With MACE-MPA-0 (machine-learned potential), we obtain for a neutral indium vacancy (site 5 of 5) in In₅AlAs₆ (#156) (36-atom supercell, referenced to the pure elements) an E_form of 2.27 eV.